{"compound": "hydroxylated α-cristobalite SiO2(101) (single silanols, 4.9 OH/nm²)", "system": "loss peak (mostly the O-H stretch of OH bonded to Hf; the lower in wavenumber of 2 such) in the infrared difference spectrum (after less before, reacting groups only, field normal to the surface, 20 cm-1 line width) of the step Hf-O-H* + Hf(NMe2)4 → Hf-O-Hf(NMe2)3* + HNMe2 (earlier: HfCl4 binds at O-H and loses Cl as HCl, then H2O replaces the grafted group's Cl with OH, releasing HCl (three times)), in-plane cell area of 1.6 nm²", "method": "r²SCAN+rVV10", "remark": "not checked against measurements; the product may have lower forms", "IR int. loss (normalized per cell, height-matched single line) [km/mol]": 20}